DFT results

formula & system & functional & remark & result \\
\hline
F on O's site in a stack of amorphous HfO2 and amorphous SiO2 between TiN(001) electrodes with 1.7 more O per nm² & 5.4 Å from the electrode's outer plane at interface 1 (with the amorphous HfO2), in the amorphous HfO2, at a site bonded to 4 Hf, 8.6×10¹³ per cm² & r²SCAN & one site in one model; includes another atom's leaving its site; includes a wider rearrangement of the stack; not checked against measurements & formation energy at the electrode's Fermi level (against F2 molecules and O2 molecules) -0.26 eV \\
oxygen vacancy in an O-excess (6.2 nm⁻²) stack of amorphous Al2O3 between W(110) electrodes & N = 8.8×10¹³ cm⁻², a-Al2O3 site coordinated to 3 Al, 5.7 Å from the electrode's outermost plane at interface 2 & HSE & one site in one model; not checked against measurements & formation energy at the electrode's Fermi level (against O2 molecules) 6.56 eV; scavenging energy to move this site's O into the electrode (negative if favourable) (between the electrode's inner atoms) 7.32 eV; energy to move this site's O to the nearer interface (negative if favourable) 2.68 eV \\